DFT (PBEsol) run on 6-atom tungsten nucleus on the clean α-Al2O3(0001) surface, unreacted with the surface (remark: the same calculation in r2SCAN+rVV10 missed its lab check; the flat form isn't level) finished: energy of the heaped or upright form less the flat-lying form = -0.66 eV
scalar-relativistic r²SCAN run on an isolated pair of neutral N and Cl atoms, lowest electronic state found, spin-unrestricted finished: 2M_S at R = 1.4 Å = 2
DFT (r2SCAN) run on a-InGaZnO4 (cooling rate 270 K/ps), Zn atom (neighbours O at 1.92, 2.07, 2.07, 2.09 and 2.12 Å; nearest metal Zn at 3.02 Å; 4.39 Å from the defect) at interstitial H (charge 0; as H on metal; nearest metals Zn at 1.8 Å, Ga at 2.0 Å, Zn at 2.7 Å, In at 3.1 Å and Ga at 3.1 Å) (remark: a learned potential made the glass; the structure isn't a minimum in HSE06; this form is never the stable one in HSE06) finished: s-channel spin population in the atom's projector augmented-wave sphere = -0.001 electrons, p spin population ρ_p inside the atom's PAW sphere = 0.001 electrons, spin-up minus spin-down d occupation in the atom's PAW sphere = 0.006 electrons
ωB97M-V//ωB97X-D3(BJ) run on gas-phase dissociative electron attachment e⁻ + ScCl2(NHMe) → ScCl(NHMe)⁻ + Cl (remark: not checked against measurements) finished: reaction threshold energy from thermochemistry at 0 K = 4.35 eV
rev-vdW-DF2 run on 5-atom bismuth cluster on the (111) surface of silicon, each top Si atom capped by one H, unreacted with the surface (remark: the same calculation in r2SCAN+rVV10 missed its lab check) finished: energy of the heaped or upright form less the flat-lying form = -0.94 eV
r²SCAN + a wind-force scattering model run on cubic Ir (#225), migration of a substitutional Zn impurity atom into a neighboring V_Ir, 2.72 Å jump with fractional vector 0, 0.5, 0.5 (remark: this method missed its lab check; its sign is often wrong in transition metals) finished: electron-wind parameter K = ρZ_wind for I ∥ jump vector, counted negative when the wind drives the atom along the electron flow = 30 μΩ cm
r²SCAN+rVV10 run on t-HfO2 (101) slab in vacuum (P42/nmc, 5 cation layers), indexed on a 3.6 × 3.6 × 5.2 Å cell, 2×1 cell, bare (remark: not checked against measurements) finished: average Bader charge per cation in cation layer 1 from each surface, both sides averaged = 2.67 e, average Bader charge per cation in cation layer 2 from each surface, both sides averaged = 2.68 e, average Bader charge per cation in cation layer 3 from each surface, both sides averaged = 2.68 e
scalar-relativistic LDA run on isolated neutral Rb–Os diatomic system, lowest electronic state found, relative to the separate atoms (remark: not checked against measurements) finished: interatomic potential energy U(r) at r = 0.35 Å = 9523.3 eV, interatomic potential energy U(r) at r = 0.4 Å = 6543.9 eV, interatomic potential energy U(r) at r = 0.45 Å = 4608.7 eV, interatomic potential energy U(r) at r = 0.5 Å = 3273.1 eV, interatomic potential energy U(r) at r = 0.6 Å = 1721.1 eV, interatomic potential energy U(r) at r = 0.7 Å = 980.9 eV
RPBE on r²SCAN+rVV10 geometries run on one Co atom on free-standing pristine monolayer 1H-WS2 (remark: the same calculation in r2SCAN+rVV10 missed its lab check) finished: E_bind at the most favourable binding site, free-atom reference, positive when bound = 1.71 eV, energy of the transition state for crossing the sheet, with the free atom as zero = 1.66 eV
ωB97M-V/SMD//B3LYP-D4 run on cleavage of the Si–Ge bond by aqueous F⁻ in the Si(GeH3)F2-GeH3 cluster model of SiGe, 3 further explicit waters, etchant at 1 mol/L, associative path (remark: this method missed its lab check; no saddle was found, so a constrained structure stands in for it; in ωB97M-V/SMD it lies below a neighboring minimum, so is no barrier from that side) finished: relative Gibbs energy of the third transition state (Si-O bond formation, 25 °C, separated reactants = 0) = 23.8 kJ mol⁻¹
ωB97M-V//PBE0-D3(BJ) run on gaseous Mo(O)HBr2 finished: spin multiplicity of the lowest-energy spin state = 2
r²SCAN+rVV10 run on wurtzite Al0.75Sc0.25N containing 8.33 at.% gallium relative to total cations, (0001) film at +2% biaxial strain, one quasi-random Al32Sc12Ga4N48 cell, uniform polarization reversal through the layered hexagonal structure (remark: this method missed its lab check; real films switch at far lower fields) finished: intrinsic coercive field from max. dE/dP along the path, forward switching = 19.7 MV/cm, intrinsic coercive field for backward switching, from the steepest slope of the energy path = 19.1 MV/cm
DD-r²SCAN run on 4H-SiC (#186), substitutional Rh impurity at the Si site, on the hexagonal site of Si, net spin 1 μB at charge 0 and 2 μB at charge -1 (remark: such values missed their lab check) finished: reorganisation energy λ for q = 0, starting at the q = -1 equilibrium geometry = 0.32 eV, dimensionless Huang–Rhys coupling constant S for the defect relaxing in charge state 0 from its charge -1 geometry = 4.4, accepting-mode phonon energy ħΩ for charge state 0, along the 0/-1 configuration coordinate = 62 meV, reorganisation energy λ for q = -1, starting at the q = 0 equilibrium geometry = 0.33 eV, dimensionless Huang–Rhys coupling constant S for the defect relaxing in charge state -1 from its charge 0 geometry = 4.4, accepting-mode phonon energy ħΩ for charge state -1, along the 0/-1 configuration coordinate = 64 meV
r²SCAN-D4/SMD//B3LYP-D4 run on H2SO4-mediated Al–N bond scission in the AlN model cluster Al(OH)2(H2O)-NHAl(OH)2(H2O) in water, 3 further explicit waters, etchant at 1 mol/L, its parts already together, a path on which the metal first binds the new group (remark: this method missed its lab check; includes the metal's uptake of water; the metal may hold too few waters; forms with a further bridge, which can be much lower, were left out) finished: Gibbs free energy of the reactant complex relative to the separated reactants at 25 °C = -39.2 kJ mol⁻¹, free energy of TS1 (Al–O formation with H transfer) relative to the isolated reactants at 25 °C = -34.3 kJ mol⁻¹, Gibbs free energy of the intermediate (bond intact, new non-water ligand on the metal) relative to the separated reactants at 25 °C = -95.5 kJ mol⁻¹, Gibbs energy at 25 °C of the second transition state, where the aluminum–nitrogen bond breaks, referenced to infinitely separated reactants = -7.9 kJ mol⁻¹, ΔG of the product complex vs. separated reactants (25 °C) = -102.5 kJ mol⁻¹
PBE0-D3(BJ)//ωB97X-D3(BJ) run on gas-phase electron-impact dissociative ionization e + CrF2 → CrF⁺ + F + 2e (remark: not checked against measurements) finished: reaction threshold energy from thermochemistry at 0 K = 13.13 eV
r²SCAN-D4//ωB97X-D3(BJ) run on gas-phase dissociative electron attachment e⁻ + AlMe(NCO) → Al(NCO)⁻ + CH3 (remark: not checked against measurements) finished: reaction threshold energy from thermochemistry at 0 K = 1.25 eV
scalar-relativistic Hartree-Fock run on isolated neutral O–Rb diatomic system, lowest electronic state found, classical scattering by the repulsive part of the potential, by centre-of-mass energy (remark: not checked against measurements) finished: σ_MT(E = 100 eV) = 2.65 Å², σ_MT(E = 300 eV) = 1.60 Å², σ_MT(E = 1000 eV) = 0.759 Å², σ_MT(E = 3000 eV) = 0.336 Å²
ωB97M-V/SMD//B3LYP-D4 with no outer waters run on [Fe(NH3)2(H2O)4]³⁺(aq), octahedral, sextet finished: highest occupied molecular orbital (HOMO) energy = -11.776 eV, ε_LUMO (orbital may be diffuse) = -2.397 eV, Gibbs energy of solvation in a continuum solvent = -1901.0 kJ mol⁻¹, dipole moment about the center of mass = 2.96 D
HSE06 ΔSCF on r²SCAN+rVV10 geometries run on hydroxylated α-cristobalite SiO2(101) (single silanols, 4.9 OH/nm²), C atom (in a molecule with no bond to the surface; bonded to 2 C and N) of intact adsorbed aniline, coverage 0.61 per nm² (remark: not checked against measurements) finished: C 1s XPS chemical shift with respect to aniline in the gas phase (C bonded to N and 2 C) = 0.20 eV
dielectric-dependent range-separated hybrid r²SCAN run on Mn on Zr's site in free-standing monolayer 1T-ZrS2 (remark: the defect holds the carrier little better than the perfect sheet does; one charge is never the lowest in HSE06 (negative U); such values missed their lab check) finished: ε(+1/0) − E_v = 0.08 eV, E_c − ε(+1/0) = 2.78 eV, ε(+1/0) vs. vacuum = -7.43 eV
hybrid DFT (HSE06) run on tetragonal P42/nmc ZrO2 with Gd substituting 6.25% of the cation sites and F substituting 3.12% of the anion sites, stress-free, one quasi-random Zr30Gd2O62F2 cell (remark: not checked against measurements; 4f levels left out) finished: calculated electronic band gap (counting any defect levels) = 5.8 eV
RPBE//rev-vdW-DF2 run on adlayer of Br* on ScSi(010) (Sc/Si termination, c < a < b), 1.16 nm² cell (remark: not checked against measurements; the program warned about an electronic state) finished: average formation energy per adsorbate at a coverage of 0.9 nm⁻², relative to gas-phase Br2 = -2.86 eV, average formation energy per adsorbate at a coverage of 2.6 nm⁻², relative to gas-phase Br2 = -2.74 eV, average formation energy per adsorbate at a coverage of 3.4 nm⁻², relative to gas-phase Br2 = -2.71 eV, average formation energy per adsorbate at a coverage of 5.2 nm⁻², relative to gas-phase Br2 = -2.51 eV, average formation energy per adsorbate at a coverage of 6.0 nm⁻², relative to gas-phase Br2 = -2.41 eV, average formation energy per adsorbate at a coverage of 6.9 nm⁻², relative to gas-phase Br2 = -2.33 eV
DFT (r2SCAN) run on amorphous indium-zinc oxide (1:3 In:Zn), O atom (bonded to 2 In and 2 Zn; 2.75 Å from the defect) at an O vacancy holding one H (charge -1; as H on metal; the missing O was bonded to 3 In and 1 Zn; nearest metals In at 1.7 Å, Zn at 2.0 Å, Zn at 2.2 Å, Zn at 2.7 Å and Zn at 3.0 Å) (remark: not checked against measurements; a learned potential made the glass; it may ionize in a larger cell; metals trap two of the electrons, and in HSE06 such forms are almost never as stable as charge +1; without the cell's charged background, about 0.2 eV higher per unit of positive charge; with the core hole its sign may differ) finished: O 1s binding energy shift without final-state effects, relative to the O average in the defect-free film = 0.28 eV, ΔE_B(O 1s, initial state) with respect to the same site in the defect-free cell = 0.28 eV
optB88-vdW//rev-vdW-DF2 run on the reaction Ru(C6H6)(tmm)* + O* → Ru(tmm)* + cyclo[CH(O)CHCHCHCHCH]* on Ru(0001), tmm: trimethylenemethane (remark: the same calculation in rev-vdW-DF2 missed its lab check; only an estimate, as no saddle converged) finished: activation energy relative to the separately adsorbed reactants = 1.39 eV